DFT results

ordered Sn0.1Ge0.1Si0.8C [Pm] | vdW-DF-cx (remark: doubtful: it includes the strain energy of another functional's geometry) | mixing enthalpy with respect to R3m SnSi4C5 and R3m GeSi4C5: 0.758 meV/atom